First-principles data

free-standing ZrO2 slab (parent phase: tetragonal P42/nmc, orientation: (001), cation layers: 6), indices for (a, b, c) = (3.6, 3.6, 5.2) Å, 2 H2O(ads) per 26 Å² on each side; r²SCAN+rVV10 (remark: not checked against measurements; the film left that phase as it relaxed, and what it became depends on the search); surface excess energy per unit area relative to the parent crystal and gaseous H2O at 0 K, averaged over both sides: -0.195 J/m2; formation energy relative to monoclinic P21/c bulk and gas-phase H2O at 0 K: 8.4 meV per cation
α-Al2O3 (0001) (hydroxylated, bridging OH: 15.3 nm⁻²), surface O atom (bonded to 2 Al, and to Si of the adsorbate; accepting an H bond from O; 0.2 Å above the adsorbate-free surface's top heavy atom) beside the adsorbed product of the step O-H* + SiMe3Cl → O-SiMe3* + HCl, 0.73 nm⁻² coverage; r²SCAN on r²SCAN+rVV10 geometries (remark: the product may have lower forms); Bader charge on O in the ground state: -1.64 e; Bader charge on core-ionised O, counting the hole's positive charge: -0.94 e
cyclic C(CH3)CH2CH2CH2CH adsorbed on the Pt(111) surface; rev-vdW-DF2; ΔE_ZPE,ads: -0.01 eV; q_Bader(ads): 0.14 e; ΔΦ (after minus before adsorption) at one adsorbate per 1.29 nm²: -0.88 eV; highest adsorbate normal-mode frequency (harmonic approximation): 2993 1/cm
surface reaction CF3_ads → CF2_ads + F_ads on single-crystal Ru(0001); RPBE//rev-vdW-DF2; forward activation barrier from the adsorbed reactant: 0.14 eV
clean (111) facet of Cu, reaction Ta(NMe2)5 → C10H29N5Ta* + H* (by C-H scission; Ta(NMe2)5 = pentakis(dimethylamido)tantalum) at a full inhibitor layer of acetic acid (bound by AcOH → C2H3O2* + ½ H2; 6.7 per nm²), lateral cell area 1.48 nm², under 10 Pa of gas; transition-state theory on r²SCAN+rVV10 (remark: not checked against measurements; a higher saddle may lie on the way; the inhibitors move aside, over an unknown barrier; with estimated vibrations); Arrhenius E_a of the reaction from the adsorbed state at 250 °C: 2.54 eV; log₁₀ of the Arrhenius prefactor for the surface reaction starting from the adsorbed state, in s⁻¹, at 250 °C: 14.1; log10 of the first-order rate constant for reaction of the adsorbed species, in s⁻¹, at 250 °C: -10.3; log10 of the reaction probability per surface collision at 250 °C: -25.3
Ir in Fm-3m, fluorine substitutional (F_Ir); RPBE + defect scattering theory; specific residual resistivity (dilute limit): 4.85 μΩ cm per at.%
gaseous Rh(PMe3), name: (trimethylphosphine)rhodium; PBE0-D3(BJ)//ωB97X-D3(BJ) (remark: not checked against measurements); vertical IE: 6.18 eV; adiabatic ionization energy: 6.00 eV
gaseous C2F5COF, name: pentafluoropropionyl fluoride; r²SCAN-D4//ωB97X-D3(BJ) (remark: not checked against measurements); vertical detachment energy (VDE) of the anion: 1.92 eV
the gas-phase dissociation AsBr3⁺ → AsBr2⁺ + Br; ωB97M-V//ωB97X-D3(BJ) (remark: not checked against measurements); 0 K dissociation energy: 1.09 eV
monoclinic HfO2, yttrium replacing hafnium (Y_Hf), charge 0, spin 1/2, about C1 symmetry, nucleus: O with 3 Hf at 2.04 to 2.15 Å, 2.69 Å from the atom with the most spin; DD-PBE0 on HSE06 geometries (remark: a lower, rearranged state exists); Fermi contact hyperfine coupling a_iso of ¹⁷O: -1.52 MHz; oxygen-17 anisotropic hyperfine constant b, defined by A∥ = a + 2b: -3.74 MHz; quadrupolar coupling constant χ of oxygen-17: -0.56 MHz; atomic spin population (Voronoi partitioning): 0.019 electrons
sphalerite-type GaN with B occupying 2.08% of the cation sublattice, cell and ions relaxed to zero stress, single Ga47BN48 SQS cell; LDA (remark: not checked against measurements); a-axis lattice parameter: 4.438 angstrom
wurtzite Al0.67Sc0.33N with 16.7% Ga on the cation sublattice, (0001) film, -3% epitaxial strain, one Al24Sc16Ga8N48 SQS supercell, single-domain state; PBEsol (remark: not checked against measurements); elastic modulus C11: 313 GPa; elastic modulus C12: 164 GPa; elastic modulus C13: 136 GPa; elastic modulus C33: 280 GPa; elastic modulus C44: 68 GPa